| compound | symmetry | case | functional | remark | result |
|---|---|---|---|---|---|
| amorphous SiO2 with 4.1 Si-CH3 per nm² | - | etch step (*O)3Si(CH3) + HF(g) + NH3(g) → (*O)3SiF + CH4(g) + NH3(g) (HF replacing CH3, with NH3 as the proton's relay), at the Si that starts bonded to O at 1.62, O at 1.64, O at 1.67 and C at 1.85 Å, whose 1.85 Å bond breaks, 1.45 nm² cell | HSE06-D3(BJ)//r2SCAN+rVV10 with a CCSD(T) cluster correction | not checked against measurements; may include the release of crowding strain; one patch of a glass that a learned potential made; one site of one small amorphous model | reaction energy (from the separated reactants to the separated products) -1.66 eV; reaction energy (from the separated reactants to the adsorbed products, before desorption) -2.11 eV; desorption energy of both gaseous products 0.45 eV |
| a regular O atom near the interface of amorphous Al2O3 on amorphous In3GaZn2O8 | - | 3.2 Å into the amorphous Al2O3 from interface 1, total charge +1, reaction: O-H → H on another O, sought towards the channel's middle | r2SCAN + transition-state theory with a kT/h prefactor | one path at one site in one model; not checked against measurements | log10 of the zero-point-corrected forward rate per second (at 125 °C) 9.9; log10 of the zero-point-corrected forward rate per second (at 400 °C) 11.3 |
| silicon carbide (SiC) | P6₃mc | triple Shockley stacking fault (3SSF) (9,3) on (0001), 6H stacking, Zhdanov indices ordered towards the Si-face side | PBEsol on r2SCAN geometries | not checked against measurements | fault energy 28.7 mJ/m² |
| layered hexagonal AlN doped with 50 cat% Cr, held flat | - | cell and ions relaxed to zero stress, single Al₂₄Cr₂₄N₄₈ SQS cell | r2SCAN+rVV10 | not checked against measurements; an electronic state is unsure; a structure has almost no gap, so the k-mesh may be too coarse; sensitive to the k-mesh or electronic state | energy relative to the wurtzite phase -17.5 meV per formula unit |
| aqueous cleavage of the Si-O bond of Si(OH)-O at a corner of the cube Si8O12, whose other corners bear H (a cluster model of SiO2) by OH⁻ | - | plus 3 explicit H2O, etchant conc. 1 M, proceeding associatively | PBE0-D3(BJ)/SMD//B3LYP-D4 | this method missed its lab check | Gibbs energy barrier at 25 °C (largest rise from the reactants or any minimum reached first) 73.0 kJ/mol; log10 of the Eyring rate per bond in s⁻¹ (25 °C, 1 mol/L of etchant) 0.0 |
| Fe3C-type Pd₃Si | - | DFT-r2SCAN optimised structure, c_0 < a_0 < b_0 | HSE06 | - | ballistic conductance per area (across the (001) plane) 0.213 ×10¹⁵ S/m²; ballistic conductance per area (across the (100) plane) 0.236 ×10¹⁵ S/m²; ballistic conductance per area (across the (010) plane) 0.264 ×10¹⁵ S/m²; ballistic conductance per area (across the (110) plane) 0.251 ×10¹⁵ S/m²; ballistic conductance per area (across the (101) plane) 0.237 ×10¹⁵ S/m²; ballistic conductance per area (across the (011) plane) 0.235 ×10¹⁵ S/m² |
| single interstitial Al atom in a-Si₄O₅N₂ | - | charge state +1, averaged over cells | PBEsol on r2SCAN geometries | not checked against measurements; a learned potential made the glass; a lower path may be missing | barrier to migrate 10 Å from its lowest site 3.17 eV |
| rutile TiO2 with 1 La for Ti and 1 interstitial H in 8 formula units | - | lowest arrangement found, stress-free, space group P1, the ideal rutile cell's axes a ≤ b, single domain at 0 K and fixed strain | PBEsol | the same calculation in r2SCAN+rVV10 missed its lab check; the rutile cell is partly reconstructed; undoped rutile TiO2 comes out much too soft | lowest principal static permittivity 15.5; middle principal static permittivity 51.2; highest principal static permittivity 53.5 |
| substitutional Mo at the Cu site 1.0 Å below the Al-terminated θ-CuAl₂(001) surface | - | - | BEEF-vdW on rescaled rev-vdW-DF2 geometries | the same calculation in rev-vdW-DF2 missed its lab check on pure metals | substitution energy (Mo taken from solid Mo, Cu returned to solid Cu) 0.67 eV; segregation energy (from the like site 3.5 Å deep, negative if this site is favored) -0.54 eV |
| the reaction HCN* → CH* + N* on Cu(111) | - | - | harmonic transition-state theory on RPBE//rev-vdW-DF2 | - | log10 of the backward rate constant in s⁻¹ (300 °C, per site at unit coverages) 7.8; log10 of the reaction probability per collision from the gas (300 °C) -27.9 |
| wurtzite AlN | P63mc | O on N's site, charge +1, no free-carrier scattering, 1e20 defects/cm³ | PBEsol (partly with r2SCAN force constants) + T-matrix and Boltzmann transport | the same calculation in r2SCAN missed its lab check on dopants that give free carriers; the defect's scattering is probably a little low | mean phonon-defect scattering rate (2 THz) 0.034 ns⁻¹; mean phonon-defect scattering rate (3 THz) 0.20 ns⁻¹; mean phonon-defect scattering rate (4 THz) 0.68 ns⁻¹; mean phonon-defect scattering rate (6 THz) 5.1 ns⁻¹; mean phonon-defect scattering rate (8 THz) 22 ns⁻¹; mean phonon-defect scattering rate (12 THz) 26 ns⁻¹ |
| the reaction HMe-amd* → Me-amd* + H* on Al/Co-terminated CoAl(110) | - | HMe-amd: N,N'-dimethylacetamidine, Me-amd: N,N'-dimethylacetamidinate | harmonic transition-state theory on r2SCAN+rVV10//rev-vdW-DF2 | the same calculation in rev-vdW-DF2 missed its lab check on barriers; the slab's lower magnetic state isn't used | log10 of the forward rate constant in s⁻¹ (200 °C) 7.8; log10 of the forward rate constant in s⁻¹ (300 °C) 8.9; log10 of the forward rate constant in s⁻¹ (400 °C) 9.7; log10 of the backward rate constant in s⁻¹ (300 °C, per site at unit coverages) 0.7; log10 of the reaction probability per collision from the gas (300 °C) 0.0 |
| amorphous 3:2:1 indium-gallium-zinc oxide | - | O atom (bonded to 2 Ga and 1 Zn at 1.84 to 1.89 Å), quenched sample no. 2, free of defects | LAK on r2SCAN geometries | such values missed their lab check; a learned potential made the glass | quadrupole coupling C_Q of ¹⁷O 4.59 MHz |
| thermal ALD of ruthenium films on Ru(0001) from the cyclohexadiene complex Ru(chd)(CO)₃ with N₂O as the second reactant | - | doses: 10 Pa for 2 s then 100 Pa for 10 s, with 5 s purges, chd: 1,3-cyclohexadiene | a mean-field microkinetic model on r2SCAN+rVV10//rev-vdW-DF2 (worse than guessing on published processes) | this model missed its lab check; the model has no sink for the precursor's carbon, so any that stays limits growth; unlimited, CVD-like growth from an endless supply of gas, with solid C favoured | net Ru growth per cycle (200 °C) 200 atoms/nm²; net Ru growth per cycle (300 °C) 25000 atoms/nm²; net Ru growth per cycle (400 °C) 120000 atoms/nm² |
| InGaZnO₄ (space group R3m) doped with 3.1×10²¹ cm⁻³ Si on 25% of the In sites | - | ordered uncharged dopants in a crystal with separate gallium and zinc layers, r2SCAN-optimized lattice of the undoped material, spin-orbit effects ignored | r2SCAN | not checked against measurements | number of free electrons per dopant 1 |
| tantalum hemicarbide (Ta₂C) | P-3m1 | point defect Ag_Ta | PBEsol on r2SCAN geometries | not checked against measurements | solution energy (against bulk Ag and bulk Ta) 3.88 eV |
| wurtzite Al0.75Sc0.25N with Mg on 4.17% of the cation sites and Zr on 4.17% of the cation sites | - | stress-free, one quasi-random Al32Sc12Zr2Mg2N48 cell | r2SCAN | the same calculation in r2SCAN+rVV10 missed its lab check | electromechanical coupling kt² 17.2 % |
| a-InGaZnO₄ cooled at a rate of 3 × 10¹² K/s | - | In atom (bonded to 5 O and 1 H; to 6 O without the defect; 1.87 Å from the defect) at an O vacancy holding one H (charge -1; as H on metal; the missing O was bonded to 1 In, 1 Ga and 2 Zn; nearest metals Zn at 1.6 Å, Zn at 1.9 Å, Ga at 2.2 Å, In at 2.6 Å and Ga at 3.0 Å) | r2SCAN | not checked against measurements; a learned potential made the glass; metals trap two of the electrons, and in HSE06 such forms are almost never as stable as charge +1; without the cell's charged background, about 0.2 eV higher per unit of positive charge; with the core hole its sign may differ | initial-state In 1s binding-energy shift (relative to its element's mean in the defect-free film) 0.05 eV; initial-state In 1s binding-energy shift (relative to the same atom without the defect) 0.08 eV |
| process CH₂FCHF(g) + e⁻ → CH₂FCH⁺(g, rearranged) + F(g) + 2e⁻ | - | parent molecule: 1,2-difluoroethyl radical | r2SCAN-D4//ωB97X-D3(BJ) | not checked against measurements | thermochemical threshold energy at 0 K 12.18 eV |
| self-trapped holes (a peroxide at charge +2) in amorphous In-Ga-Zn oxide (In:Ga:Zn = 4:1:1) | - | on atoms within a few Å of an O site at the top of the valence band, originally bonded to In at 2.05 Å, In at 2.11 Å, In at 2.15 Å | HISS | a learned potential made the glass; not checked against measurements, and a related check on crystals missed; a single hole may be bound too weakly; one site in one model | transition level below conduction band (+2/+1) 1.77 eV; transition level below conduction band (+1/0) 1.84 eV; transition level above valence band (+2/+1) 1.44 eV; transition level above valence band (+1/0) 1.37 eV |
| reaction Si(CH3)3(N(CH3)2)* → Si(CH3)2(N(CH3)2)* + CH3* on W(110) | - | - | RPBE//rev-vdW-DF2 | the reactant is unbound in this method, so this means little | activation barrier from the adsorbed reactant 0.89 eV |
| boron phosphide (BP) | F-43m | substitutional Bi solute on the P site at a coherent (111) twin boundary, rotational twin, 0 charge state, energy at its bulk site set to zero | PBEsol on rescaled r2SCAN geometries (VASP) | not checked against measurements | site energy (1.0 Å from the fault's middle towards the cation face, in hexagonal stacking) -0.164 eV; site energy (1.6 Å from the fault's middle towards the anion face, in cubic stacking) -0.029 eV |
| ScSi(010)-Sc (CrB prototype), flat clean surface | - | slab cut with (Si) as the second layer, 0.58 Å beneath the top one, primitive surface mesh | r2SCAN | not checked against measurements | fraction of electrons reflected into another band 0.14 |
| the gas-phase dissociation TeMe(CF3)⁻ → TeMe + CF3⁻ | - | - | ωB97M-V//ωB97X-D3(BJ) | not checked against measurements | dissociation energy at 0 K 0.87 eV |